Simulation summary

| formula | case | theory | remark | largest deviation of α, β or γ from 90° [°] |
|---|---|---|---|---|
| 8-formula-unit SrTiO₃ perovskite supercell with 4 Ca substituted for Sr | single special quasirandom structure, (111) film coherently strained to SrRuO₃, SG P1, pseudocubic a ≤ b ≤ c | DFT (LDA) | not checked against measurements; the perovskite cell's tilts and polarity may come from its cation order | 1.0 |